First-principles data

With PBEsol on r²SCAN+rVV10 geometries, we obtain for an MFM capacitor at 0 V (ferroelectric: Pca21 Hf₀.₅Zr₀.₅O₂ (111), both electrodes: Rh (111)) (6 cation planes thick, ordered alloy, fcc Rh strained to fit the film, abrupt single-domain model, polarization counted from cubic fluorite, with 1/2 N added for each outermost cation at its top interface, polarized away from the top interface) (remark: not checked against measurements; includes any change in the interface's reconstruction) an energy relative to the stoichiometric interface (N₂ reference at 0 K, uncorrected) of 0.00 eV per N added.
With PBEsol with a finer k-mesh on r²SCAN+rVV10 geometries, we obtain for a shorted capacitor of polar (Pca21) Hf0.5Zr0.5O2 (001) between O-ended RuO2(100) electrodes (8 cation planes thick, ordered alloy, rutile RuO2 strained to fit the film, abrupt single-domain model, polarization counted from cubic fluorite, with 1/2 N added for each outermost cation at its top interface, polarized away from the top interface) (remark: not checked against measurements; an energy is sensitive to spin; the reference film became distorted at an interface; includes any change in the interface's reconstruction) an energy relative to the stoichiometric interface (N₂ reference at 0 K, uncorrected) of 2.14 eV per N added.
With PBEsol with a finer k-mesh on r²SCAN+rVV10 geometries, we obtain for WZ AlN(0001) between (0001)-oriented ruthenium plates with no voltage across them (8 cation planes thick, hcp Ru strained to fit the film, abrupt single-domain model, with 1/3 N added for each outermost cation at its top interface, polarized toward the top interface) (remark: not checked against measurements; includes any change in the interface's reconstruction) an energy relative to the stoichiometric interface (N₂ reference at 0 K, uncorrected) of -1.04 eV per N added.
With RPBE on r²SCAN+rVV10 geometries, we obtain for a shorted capacitor of wurtzite AlN (0001) between Ti-ended TiN(111) electrodes (8 cation planes thick, rock-salt TiN strained to fit the film, abrupt single-domain model, with 1/3 N added for each outermost cation at its top interface, polarized away from the top interface) (remark: not checked against measurements; includes any change in the interface's reconstruction) an energy relative to the stoichiometric interface (N₂ reference at 0 K, uncorrected) of 1.30 eV per N added.